DFT-PBEsol predicts that alpha-AlLiO₂ (+1% equibiaxial strain in (0001)) has a low-frequency dielectric constant of 11.9.